Simulation summary

tetragonal LaCoNiP2 [I-4m2], -1% biaxial strain in the (001) plane; PBEsol+DMFT; largest local d moment surviving at long times in the paramagnet: 0.427 μB; max. d-shell μ_inst: 1.436 μB; m*/m_band: 1.432
tetragonal ordered Mo2Si0.5Ge0.5 [I422]; PBEsol+DMFT; largest local d moment surviving at long times in the paramagnet: 0.101 μB; max. d-shell μ_inst: 1.772 μB; m*/m_band: 1.127
infinite-layer CaCuO2, +2% biaxial strain in the (100) plane; PBEsol+DMFT; largest local d moment surviving at long times in the paramagnet: 0.240 μB; max. d-shell μ_inst: 0.793 μB; m*/m_band: 2.085
hexagonal Ba2NiZnAs2 [P-6m2]; PBEsol+DMFT; largest local d moment surviving at long times in the paramagnet: 0.104 μB; max. d-shell μ_inst: 0.935 μB; m*/m_band: 1.159
Hf2ZrTiN4 [P3m1]; PBEsol+DMFT; largest local d moment surviving at long times in the paramagnet: 0.053 μB; max. d-shell μ_inst: 1.397 μB; m*/m_band: 1.052
cubic Pd2P [Fm-3m]; PBEsol+DMFT; largest local d moment surviving at long times in the paramagnet: 0.008 μB; max. d-shell μ_inst: 0.801 μB; m*/m_band: 1.041
orthorhombic AuPd2 [Immm], on the lattice of AuAg2; PBEsol+DMFT; largest local d moment surviving at long times in the paramagnet: 0.113 μB; max. d-shell μ_inst: 0.676 μB; m*/m_band: 1.199
orthorhombic CoSi [Immm]; PBEsol+DMFT; largest local d moment surviving at long times in the paramagnet: 0.132 μB; max. d-shell μ_inst: 1.325 μB; m*/m_band: 1.321
trigonal SrFe2F6 [P-31m]; PBEsol+DMFT; largest local d moment surviving at long times in the paramagnet: 3.920 μB; max. d-shell μ_inst: 3.930 μB
tetragonal Mo5Nb3 [P4/mmm], on the lattice of Ta5Nb3; PBEsol+DMFT; largest local d moment surviving at long times in the paramagnet: 0.094 μB; max. d-shell μ_inst: 1.776 μB; m*/m_band: 1.105
tetragonal CaNiSiGe2 [I4mm]; PBEsol+DMFT; largest local d moment surviving at long times in the paramagnet: 0.032 μB; max. d-shell μ_inst: 0.963 μB; m*/m_band: 1.057
monoclinic TiTa2C3 [C2/m]; PBEsol+DMFT; largest local d moment surviving at long times in the paramagnet: 0.055 μB; max. d-shell μ_inst: 1.506 μB; m*/m_band: 1.034
rhombohedral SrPdF6 [R-3m]; PBEsol+DMFT; largest local d moment surviving at long times in the paramagnet: 0.070 μB; max. d-shell μ_inst: 1.010 μB
Nb3S3SeTe2 [Cm]; PBEsol+DMFT; largest local d moment surviving at long times in the paramagnet: 0.242 μB; max. d-shell μ_inst: 1.718 μB; m*/m_band: 1.148
monoclinic VReSb4 [Cm]; PBEsol+DMFT; largest local d moment surviving at long times in the paramagnet: 0.424 μB; max. d-shell μ_inst: 1.988 μB; m*/m_band: 1.176
Pt2Mo-type MoNi2 [Immm]; PBEsol+DMFT; largest local d moment surviving at long times in the paramagnet: 0.094 μB; max. d-shell μ_inst: 1.775 μB; m*/m_band: 1.301
MoB [I41/amd], +2.25% shear strain between [110] and [001]; PBEsol+DMFT; largest local d moment surviving at long times in the paramagnet: 0.056 μB; max. d-shell μ_inst: 1.716 μB; m*/m_band: 1.081
trigonal Fe2Co3Ge [P-3m1], -3% uniaxial strain along [0001]; PBEsol+DMFT; largest local d moment surviving at long times in the paramagnet: 2.547 μB; max. d-shell μ_inst: 2.756 μB
Co2NiMgN [P4/mmm]; PBEsol+DMFT; largest local d moment surviving at long times in the paramagnet: 0.720 μB; max. d-shell μ_inst: 1.505 μB; m*/m_band: 2.547
Ti2InGa [P4/mmm]; PBEsol+DMFT; largest local d moment surviving at long times in the paramagnet: 0.273 μB; max. d-shell μ_inst: 1.653 μB; m*/m_band: 1.310
cubic CaMnCr4Se8 [F-43m], +1% uniaxial strain along [111]; PBEsol+DMFT; largest local d moment surviving at long times in the paramagnet: 4.797 μB; max. d-shell μ_inst: 4.820 μB
trigonal ZrMo2SiC4 [P3m1], -1% biaxial strain in the (10-10) plane; PBEsol+DMFT; largest local d moment surviving at long times in the paramagnet: 0.106 μB; max. d-shell μ_inst: 1.716 μB; m*/m_band: 1.048
cubic ordered Mn3In0.5Ga0.5C [Fm-3m], +2% uniaxial strain along [001]; PBEsol+DMFT; largest local d moment surviving at long times in the paramagnet: 2.821 μB; max. d-shell μ_inst: 3.175 μB
rhombohedral Sc2Co3Ga [R-3m], -1% uniaxial strain along [1-100]; PBEsol+DMFT; largest local d moment surviving at long times in the paramagnet: 0.308 μB; max. d-shell μ_inst: 1.453 μB; m*/m_band: 1.423
hexagonal TaRu2 [P63/mmc]; PBEsol+DMFT; largest local d moment surviving at long times in the paramagnet: 0.098 μB; max. d-shell μ_inst: 1.520 μB; m*/m_band: 1.120
tetragonal LaMnAs [P4/nmm]; PBEsol+DMFT; largest local d moment surviving at long times in the paramagnet: 2.815 μB; max. d-shell μ_inst: 3.183 μB
TiAg3 [I4/mmm]; PBEsol+DMFT; largest local d moment surviving at long times in the paramagnet: 0.800 μB; max. d-shell μ_inst: 1.852 μB; m*/m_band: 1.671
trigonal Ta3MoGa2C2 [P3m1]; PBEsol+DMFT; largest local d moment surviving at long times in the paramagnet: 0.088 μB; max. d-shell μ_inst: 1.747 μB; m*/m_band: 1.030
rhombohedral MoSiC2 [R3m]; PBEsol+DMFT; largest local d moment surviving at long times in the paramagnet: 0.168 μB; max. d-shell μ_inst: 1.750 μB; m*/m_band: 1.153
cubic VOs [Pm-3m]; PBEsol+DMFT; largest local d moment surviving at long times in the paramagnet: 0.294 μB; max. d-shell μ_inst: 1.808 μB; m*/m_band: 1.256
hexagonal Ti5AlC2 [P-6m2], on the lattice of Zr5AlC2; PBEsol+DMFT; largest local d moment surviving at long times in the paramagnet: 0.832 μB; max. d-shell μ_inst: 1.882 μB; m*/m_band: 1.324
ZrRhCoAl [F-43m]; PBEsol+DMFT (remark: not the ground state); largest local d moment surviving at long times in the paramagnet: 0.606 μB; max. d-shell μ_inst: 1.503 μB; m*/m_band: 1.837